Calculated properties

According to DFT-PBEsol, ScGaAl2N4 (P-42m) (10 GPa) has a ΔV/V0 of -4.891 %.

According to DFT-PBEsol, PbCaTi2O6 (P4/mmm) (1.5 GPa) has a ΔV/V0 of -0.770 %.

At the DFT-PBE level, Sr2HfTiO6 (P4/mmm) (at 15 GPa) shows a ΔV/V0 of -7.433 %.

At the PBE+D3(BJ) level, SnSb2O4 (R-3m) (2 GPa) shows a ΔV/V0 of -3.502 %.

According to PBE+D3(BJ), Ga8SeS7 (P3m1) (0.5 GPa) has a ΔV/V0 of -1.545 %.

According to DFT-PBE, Sr2ZrTiO6 (P4/mmm) (1.5 GPa) has a ΔV/V0 of -0.914 %.

At the DFT-PBE level, CrReO6 (P4/mmm) (2.5 GPa) shows a ΔV/V0 of -1.160 %.

At the DFT-PBEsol level, RuCoSi4 (R-3m) (8 GPa) shows a ΔV/V0 of -3.850 %.

According to DFT-PBE, HfZrSnO6 (P3m1) (7.5 GPa) has a ΔV/V0 of -3.132 %.

At the PBE+D3(BJ) level, As2OTe2 (P4/nmm) (6 GPa) shows a ΔV/V0 of -7.878 %.

At the DFT-PBE level, alpha-Ta2C (P-3m1) (10 GPa) shows a ΔV/V0 of -3.514 %.

According to rev-vdW-DF2, WTiS2Se2 (P3m1) (at 3 GPa) has a ΔV/V0 of -5.750 %.

At the rev-vdW-DF2 level, InScPI (P4mm) (1.5 GPa) shows a ΔV/V0 of -6.052 %.

At the r2SCAN+rVV10 level, MgCdCu2O4 (P4mm) (2.5 GPa) shows a ΔV/V0 of -5.792 %.

According to DFT-r2SCAN, Zr3Al3C5 (P63/mmc) (at 1.5 GPa) has a ΔV/V0 of -0.712 %.

According to PBE+D3(BJ), 2H-TaS2 (6 GPa) has a ΔV/V0 of -8.574 %.

At the DFT-PBE level, KBiNb2O6 (P4/mmm) (at 2.5 GPa) shows a ΔV/V0 of -1.359 %.

At the DFT-PBE level, La2AlGaO6 (R-3) (20 GPa) shows a ΔV/V0 of -9.054 %.

At the DFT-PBEsol level, HfZr (P-6m2) (6 GPa) shows a ΔV/V0 of -5.049 %.

At the DFT-PBEsol level, In6AlP3Sb4 (R3m) (1 GPa) shows a ΔV/V0 of -1.821 %.

According to DFT-PBEsol, MnMoN2 (P-6m2) (3 GPa) has a ΔV/V0 of -0.887 %.

According to PBE+D3(BJ), Janus SnSSe (P3m1) (4 GPa) has a ΔV/V0 of -8.852 %.

At the DFT-PBE level, Sc2GaAlN4 (R3m) (6 GPa) shows a ΔV/V0 of -2.674 %.

At the DFT-r2SCAN level, K3Sb (P63/mmc) (at 4 GPa) shows a ΔV/V0 of -18.04 %.

At the DFT-PBE level, NaLiClI (R3m) (1 GPa) shows a ΔV/V0 of -4.313 %.

According to DFT-PBEsol, MgZnO2 (P3m1) (at 5 GPa) has a ΔV/V0 of -3.464 %.

At the r2SCAN+D3(BJ) level, CuSn2ZnO4 (P4mm) (2 GPa) shows a ΔV/V0 of -3.943 %.

According to DFT (LDA), cadmoselite (CdSe) (6 GPa) has a ΔV/V0 of -8.135 %.

According to DFT-PBEsol, Ni6GaAl (P4/mmm) (4.5 GPa) has a ΔV/V0 of -2.072 %.

At the PBE+D3(BJ) level, W3MoSe8 (P-6m2) (4 GPa) shows a ΔV/V0 of -5.882 %.

At the DFT-r2SCAN level, NbW2CN2 (P3m1) (4 GPa) shows a ΔV/V0 of -1.547 %.

At the PBE+D3(BJ) level, ReSTe (P-6m2) (at 2 GPa) shows a ΔV/V0 of -3.991 %.